At the r2SCAN+rVV10 level, YBiTiO6 [No. 149] shows a total magnetic moment per atom of 0.00 μ_B/atom. At the GGA-PBEsol level, Na2BaGeTe4 [No. 121] shows a total magnetic moment per atom of 0.00 μ_B/atom. At the GGA-PBEsol level, HfNi6Pt4ZnAl8 [No. 139] shows a total magnetic moment per atom of 0.00 μ_B/atom. According to r²SCAN, NbW3Mo2 [No. 74] has a total magnetic moment per atom of 0.00 μ_B/atom. According to GGA-PBEsol, BaSnS2 [No. 15] has a total magnetic moment per atom of 0.00 μ_B/atom. At the r²SCAN level, Y2Cu15 [No. 166] shows a total magnetic moment per atom of 0.00 μ_B/atom. According to r2SCAN+rVV10, GdIn7TeSe19 [P21] (remark: the magnetic order is undecided) has a total magnetic moment per atom of 0.25 μ_B/atom. According to r²SCAN, Rh2FeGa [Fm-3m] has a total magnetic moment per atom of 1.12 μ_B/atom. According to r²SCAN, tetragonal SrTiO3 [I4/mcm] has a total magnetic moment per atom of 0.00 μ_B/atom. At the r²SCAN level, VAlB4 [Immm] shows a total magnetic moment per atom of 0.00 μ_B/atom. According to r2SCAN+rVV10, AsTe2 [C2] has a total magnetic moment per atom of 0.00 μ_B/atom. According to HSE, ZnBeS2 [No. 92] has a total magnetic moment per atom of 0.00 μ_B/atom.